yttrium gold silicide (Y₃Au₇Si₄) (C2/m, no. 12) / HSE06 hybrid DFT / calculated band gap: 0.00 eV
Hf₄Mn intermetallic (I4/m, no. 87) / r2SCAN meta-GGA / bulk modulus: 120 GPa
AgCrSnS3 (Cmcm) / r2SCAN meta-GGA / volume: 21.1 Å³ per atom
ordered K₀.₅Li₀.₅NpBr₄ (P-1, no. 2) / r²SCAN+rVV10 / effective density of valence states at 300 K: 1.7e+20 per cm³ / distance to the next valence band of its spin: 0.03 eV / distance to the valence top of the other spin: 1.87 eV
Ca₃AgAu intermetallic (Pm, no. 6) / r2SCAN meta-GGA / plasma frequency: 2.56 eV / rms Fermi velocity: 3.59 ×10⁵ m/s / resistivity times mean free path: 29.1 ×10⁻¹⁶ Ω m² / lowest plasma frequency: 2.43 eV / highest plasma frequency: 2.76 eV / resistivity times mean free path along best axis: 25.5 ×10⁻¹⁶ Ω m²
C₇H₃N₂O₆Rb (C2/c, no. 15) / r²SCAN+rVV10 / gap slope with pressure: -26.5 meV/GPa / calculated gap slope with log volume: 0.40 eV / calculated least direct gap slope with log volume: 0.29 eV / hydrostatic bulk modulus: 15.1 GPa
MgPd₃Au₂ intermetallic (Cmmm, no. 65) / r2SCAN meta-GGA / unscreened plasma energy of free electrons: 5.16 eV / least unscreened plasma energy over polarisations: 4.70 eV / plasmonic quality −ε1/ε2 at 633 nm: 0.28 / sunlight absorbed by an opaque piece: 37 % / daylight through a 10 nm film: 27 % / width of hyperbolic range: 0.00 eV
lithium thallium fluoride (LiTl₃F₄) (Pmn2₁, no. 31) / r2SCAN meta-GGA / calculated band gap: 3.20 eV
YCo₂CmO₆ (Pmc2₁, no. 26) / HSE06 hybrid DFT / calculated band gap: 2.62 eV
K2CeInBr8 (P2/m) / r²SCAN+U shifted to the HSE06 gap / refractive index at long wavelengths: 1.71 / electronic permittivity: 2.93 / refractive index at 589 nm: 1.74 / birefringence at long wavelengths: 0.072 / birefringence at 589 nm: 0.080 / Abbe number: 33
CsH₂Te (Cmcm, no. 63) / r²SCAN+rVV10 / volume: 26.9 Å³ per atom
ordered PbZr₀.₇₅Ti₀.₂₅O₃ (Pm, no. 6) / r2SCAN meta-GGA / distance to the next valence band: 0.00 eV
LiFe2Br8 (P-1) / r²SCAN+U+rVV10 / mean Bader basin volume (Li): 4.0 Å³ / mean Bader basin volume (Fe): 12.3 Å³ / mean Bader basin volume (Br): 37.9 Å³
Ba3Bi4 (Fdd2) / r²SCAN+rVV10 / shear modulus: 12.2 GPa / Young's modulus: 31.8 GPa / Poisson ratio: 0.31 / density: 7.13 g/cm³ / hydrostatic bulk modulus: 27.5 GPa / universal anisotropy index: 1.0
Sr₂Cu₂CmRuO₉ (P3m1, no. 156) / r2SCAN meta-GGA / site moments (Cm): 6.58 μB / site moments (Ru): -1.48 μB
La₂OTe₂ (Ibam, no. 72) / r²SCAN+rVV10 shifted to the HSE06 gap / calculated onset above band gap: 1.11 eV / onset of direct absorption at 10 per μm: 3.02 eV / direct absorption at 589 nm: 1.4 per μm / efficiency of an ideal solar cell 0.5 μm thick by direct absorption: 11.2 %